Task: estimate the PBEsol ΔSCF on r2SCAN geometries result for a nearest-neighbor Mg_Hf–Cu_i pair in monoclinic HfO2 (P21/c) (charge -1, atom: Cu with 5 O at 2.04 to 2.16 Å, 1 Mg at 2.41 Å and 1 Hf at 2.70 Å, part of the defect) (remark: such values missed their lab check, which had only other elements).
Answer: ΔEB(Cu 2p) relative to Cu_Hf (q = -3) 1.80 eV

Task: estimate the HSE06 ΔSCF on r2SCAN geometries result for a nearest-neighbor Cu_Ga–Li_i pair in zinc blende GaAs (charge -1, atom: Cu with 4 As at 2.32 to 2.42 Å and 1 Li at 2.38 Å, part of the defect) (remark: such values missed their lab check, which had only other elements; one k-point can split like atoms by about 0.3 eV).
Answer: ΔEB(Cu 2p) relative to Cu_Ga (q = -2) 0.52 eV